Simulation summary

3C-silicon carbide(110) (F-43m), H-terminated 7.8 Å slab; RPBE; electron affinity: 2.8 eV
platinum telluride (PtTe) (R-3m), neutral tellurium antisite on the platinum site (Te_Pt), 28-atom supercell; rev-vdW-DF2; mean outward shift of the defect site's first shell of neighbours: 0.214 Å; largest shift of a host atom: 0.366 Å
bismuth oxyselenide(100) (I4/mmm), film thickness 7.7 Å; DFT (r2SCAN); electron affinity: 3.3 eV
Nb3Mo3Al2C4 (P-3m1); MACE-MPA-0 (machine-learned potential); formation energy: -0.3 eV/atom
ordered W₀.₂₅Mo₀.₇₅S₂ (Pmm2), neutral vacant molybdenum site (Va_Mo) (site 2 of 3), 24-atom cell, chemical potentials of the pure elements; DFT (LDA) (remark: doubtful: it includes the strain energy of another functional's geometry); formation energy: 6.9 eV
ordered In₀.₇₅Al₀.₂₅N (P3m1); DFT (LDA); calculated widest gap near the Fermi level: 0.299 eV; calculated gap between filled and empty levels: 0.299 eV
ordered PbS₀.₄Se₀.₆ (C2/m), neutral vacant selenium site (Va_Se) (site 2 of 2), 30-atom cell, chemical potentials of the pure elements; DFT (PBE) (remark: doubtful: it includes the strain energy of another functional's geometry); formation energy: 1.8 eV
magnesium zinc oxide (Mg₂ZnO₃) (C2/m), (010) face, film thickness 13.6 Å; HSE06@PBE; electron affinity: 3.3 eV